First-principles data

## V$_4$O$_7$F$_5$ in P1, No. 1
r²SCAN+U results
modulus of elasticity in shear: 40 GPa
Young modulus: 80 GPa

## pyrochlore Lu$_2$Sn$_2$O$_7$
DFT (r2SCAN) results
modulus of elasticity in shear: 105 GPa
Young modulus: 267 GPa

## Mg$_3$CdO$_4$ in Pmn2$_1$, No. 31
DFT (r2SCAN) results
modulus of elasticity in shear: 41 GPa
Young modulus: 112 GPa

## tondiite Cu$_3$Mg(OH)$_6$Cl$_2$
r²SCAN+U results
modulus of elasticity in shear: 26 GPa
Young modulus: 70 GPa

## LaY$_2$Ge$_4$ in Immm, No. 71
DFT (r2SCAN) results
modulus of elasticity in shear: 35 GPa
Young modulus: 91 GPa

## Ti$_3$O$_3$N$_2$ in Cmcm, No. 63
DFT (r2SCAN) results
modulus of elasticity in shear: 92 GPa
Young modulus: 238 GPa

## NbPt5 in Cmmm
DFT (r2SCAN) results
modulus of elasticity in shear: 88 GPa
Young modulus: 239 GPa

## IrSb2 in P21/c
DFT (r2SCAN) results
modulus of elasticity in shear: 82 GPa
Young modulus: 204 GPa

## LiCd$_2$InSe$_4$ in Pmn2$_1$, No. 31
DFT (r2SCAN) results
modulus of elasticity in shear: 15 GPa
Young modulus: 39 GPa

## SrCu$_3$O$_4$ in Cmmm, No. 65
r²SCAN+U results
modulus of elasticity in shear: 46 GPa
Young modulus: 120 GPa

## La2InO2 in I4/mmm
DFT (r2SCAN) results
modulus of elasticity in shear: 31 GPa
Young modulus: 79 GPa

## In$_2$Se$_2$S in I4$_1$md, No. 109
r²SCAN+rVV10 results
modulus of elasticity in shear: 8 GPa
Young modulus: 20 GPa